r²SCAN gives KAcTe2 [R-3m, #166] an average high-frequency dielectric constant of 5.155, a polarization-averaged long-wavelength refractive index of 2.270 and a birefringence Δn (ne − no) of -0.274. SG4 predicts that R-niobium(V) oxide (uniaxial strain ∥ [001]: -3%, transverse dimensions constant) has an average high-frequency dielectric constant of 5.531 and a polarization-averaged long-wavelength refractive index of 2.352. As measured, unstrained Nb2O5 (B, C2/c) has a refractive index of 2.64 (at 632.8 nm). r²SCAN gives PbCd3Zn2Se6 [Cm, #8] an average high-frequency dielectric constant of 7.076 and a polarization-averaged long-wavelength refractive index of 2.660. r²SCAN gives ordered CdSe0.5Te0.5 [P-4m2, #115] (remark: doubtful) an average high-frequency dielectric constant of 7.162 and a polarization-averaged long-wavelength refractive index of 2.676.